Calculated properties

Sn5BiSb4 (space group Fmmm), arsenic at the tin position (As_Sn) (next to 1 Bi and 5 Sb), 1 of 15 replaced by PET-MAD-S 1.6 (machine-learned potential) (remark: doubtful: it relaxed to a cell whose proportions differ from the given one's by over 8%) -> substitution energy -0.5 eV
SrMgGa4, (10-10) film, about 12 Å thick (on the ordered crystal's own axes), with In for the outermost Ga by r2SCAN -> work function 4.1 eV
Cs6Y6Zn6BiSe17 (space group Amm2) by r2SCAN -> lattice constant a 10.97 Å, lattice constant b 12.54 Å, lattice constant c 16.36 Å
ZrMo2SiC4 (11-20) surface (space group P3m1), 6.8 Å thin film by r2SCAN -> density of states within about 0.2 eV of the Fermi level 0.354 states/eV per atom
ZrS2, (001) film, ≈13 Å thick, S → Se substitution at the outermost S sites by r2SCAN -> electron affinity 5.5 eV
LiSnS2 (space group R-3m), (10-10) surface, 5.4 Å film by WC (remark: doubtful) -> work function 4.8 eV
PtZn3 (100) surface (space group I4/mmm), 3.7 Å thin film by r2SCAN+SOC (remark: doubtful) -> work function 3.6 eV
Ba4Mg2RhCu (space group P-6m2), neutral copper vacancy defect (Vac_Cu), relative to the pure elements, supercell of 32 atoms by PBEsol (remark: doubtful) -> formation energy 0.4 eV